Computed values

Q: What does MACE-MPA-0 (machine-learned potential) give for CoPtRu2Si8 (R3m) (remark: doubtful: it relaxed to a cell whose proportions differ from the given one's by over 8%)?
A: The C11 is 184.4 GPa, the C12 is 139.9 GPa, the C13 is 148.9 GPa, the C33 is 204.8 GPa and the C44 is 14.21 GPa.

Task: estimate the DFT (r2SCAN) result for Ba3Fe2O5 (Immm).
Answer: net magnetization 0.00 μB/atom

Task: estimate the DFT-PBEsol result for scheelite-type GeO4Zr ((110) biaxial strain, ε = +2.4%).
Answer: energy relative to the unstrained structure 12.07 meV per atom and average in-plane stress (tensile positive) 7.711 GPa

Task: estimate the MACE-MPA-0 (machine-learned potential) result for CoNi2Si6 (Immm) (-1% biaxial strain in the (001) plane).
Answer: energy relative to the unstrained structure 2.469 meV per atom and average in-plane stress (tensile positive) -3.054 GPa

Task: estimate the DFT-PBEsol result for a 2D sheet of Cl6FeSc (+1% equibiaxial in-plane strain).
Answer: ionization potential 7.31 eV

Task: estimate the PET-OMat-S (machine-learned potential) result for Co2Ir (P3m1).
Answer: mean atomic volume 12.4 Å3/atom

Q: What does SevenNet-0 (machine-learned potential) give for CNbTi (P3m1)?
A: The shear modulus (VRH average) is 67.02 GPa, the VRH Young's modulus is 177.6 GPa, the C11 is 314.1 GPa, the C12 is 114.6 GPa, the C13 is 102.8 GPa and the C33 is 263.1 GPa.

Task: estimate the DFT-PBEsol result for In2Al4P3As3 (Cm).
Answer: formation energy from the elements -0.39 eV/atom